{"formula": "cubic MgPtCuIn", "sg": "No. 216", "xc": "MS2", "remark": "doubtful: it includes the strain energy of another functional's geometry", "ΔHf [eV per atom]": -0.42}
{"formula": "tetragonal YOs₂Al₂B", "sg": "No. 123", "xc": "HSE06", "ΔHf [eV per atom]": -0.63}
{"formula": "Zn5CdS4Te2", "sg": "Cm", "xc": "MACE-MPA-0 (machine-learned potential)", "ΔHf [eV per atom]": -0.64}
{"formula": "tetragonal In₂CO", "sg": "No. 122", "xc": "r2SCAN", "ΔHf [eV per atom]": -0.32}
{"formula": "monoclinic Ba₂SrB₂O₆", "sg": "No. 12", "xc": "r2SCAN", "ΔHf [eV per atom]": -3.05}
{"formula": "KMg4P3", "sg": "P4/mmm", "xc": "PET-MAD-S 1.6+D3(BJ) (machine-learned potential)", "ΔHf [eV per atom]": -0.80}
{"formula": "Sc2TaNbGe2", "sg": "P-4m2", "xc": "HSE06", "ΔHf [eV per atom]": -0.72}
{"formula": "rhombohedral SrLa₂HfO₆", "sg": "No. 148", "xc": "r2SCAN", "ΔHf [eV per atom]": -3.58}
{"formula": "tetragonal YbCu₂Si₂", "sg": "No. 139", "xc": "HSE06", "ΔHf [eV per atom]": -0.41}
{"formula": "tetragonal NiAg₂Zn₃", "sg": "No. 123", "xc": "BEEF-vdW", "ΔHf [eV per atom]": -0.10}
{"formula": "ZrFe4Pd", "sg": "F-43m", "xc": "MACE-MPA-0 (machine-learned potential)", "ΔHf [eV per atom]": -0.21}
{"formula": "monoclinic ordered Sn₀.₁Si₀.₇Ge₀.₂", "sg": "No. 8", "xc": "WC", "remark": "doubtful: it includes the strain energy of another functional's geometry", "ΔHf [eV per atom]": 0.05}
{"formula": "tetragonal RhNiSb", "sg": "No. 129", "xc": "HSE06", "ΔHf [eV per atom]": -0.48}
{"formula": "orthorhombic HfMoTi₂N₄", "sg": "No. 25", "xc": "r2SCAN+D3(BJ)+SOC", "ΔHf [eV per atom]": -1.55}
{"formula": "monoclinic GaAlB₂AsP₃", "sg": "No. 6", "xc": "r2SCAN", "ΔHf [eV per atom]": -0.25}
{"formula": "tetragonal NbCoPtSi₂", "sg": "No. 119", "xc": "WC", "remark": "doubtful: it includes the strain energy of another functional's geometry", "ΔHf [eV per atom]": -0.53}
{"formula": "rhombohedral Pb₂Sn₂MgTe₅", "sg": "No. 160", "xc": "SevenNet-l3i5 (machine-learned potential)", "ΔHf [eV per atom]": -0.43}
{"formula": "BaRhIrGa2", "sg": "I-4m2", "xc": "PET-OMat-S (machine-learned potential)", "ΔHf [eV per atom]": -0.55}
{"formula": "rhombohedral InCuSe₂", "sg": "No. 166", "xc": "r2SCAN", "ΔHf [eV per atom]": -0.39, "lab value": "InCuSe2 (I-42d): formation enthalpy -200 kJ/mol"}
{"formula": "InAuO2", "sg": "P63/mmc", "xc": "HSE06", "ΔHf [eV per atom]": -1.00}
{"formula": "tetragonal Hf₂Zr₈CuAu", "sg": "No. 139", "xc": "SOGGA", "ΔHf [eV per atom]": -0.11}
{"formula": "monoclinic Cs₂PbZn₂Se₄", "sg": "No. 12", "xc": "PBEsol", "ΔHf [eV per atom]": -0.85}
{"formula": "NaLiS", "sg": "P4/nmm", "xc": "PET-OMAD-S (machine-learned potential)", "ΔHf [eV per atom]": -1.23}
{"formula": "hexagonal MgLaCu₂", "sg": "No. 194", "xc": "optB88-vdW", "remark": "doubtful: it includes the strain energy of another functional's geometry", "ΔHf [eV per atom]": -0.18}
{"formula": "YNi2Zn", "sg": "P63/mmc", "xc": "PBEsol", "ΔHf [eV per atom]": -0.40}
{"formula": "triclinic RuAs₄", "sg": "No. 2", "xc": "HSE06", "ΔHf [eV per atom]": -0.35}
{"formula": "Sr4Ir4CdInSi2", "sg": "I4mm", "xc": "r2SCAN", "ΔHf [eV per atom]": -0.56}
{"formula": "orthorhombic Hf₂Ti₂CN₃", "sg": "No. 25", "xc": "r2SCAN", "ΔHf [eV per atom]": -1.71}
{"formula": "rhombohedral Hf₃ZrN₃", "sg": "No. 160", "xc": "optB88-vdW", "remark": "doubtful: it includes the strain energy of another functional's geometry", "ΔHf [eV per atom]": -1.84}
{"formula": "rhombohedral Cu₂AgB", "sg": "No. 160", "xc": "PBEsol", "ΔHf [eV per atom]": 0.39}
{"formula": "tetragonal LiYTe₂", "sg": "No. 141", "xc": "WC", "remark": "doubtful: it includes the strain energy of another functional's geometry", "ΔHf [eV per atom]": -1.29}
{"formula": "tetragonal Cs₂PbH₄", "sg": "No. 139", "xc": "HSE06", "ΔHf [eV per atom]": 0.02}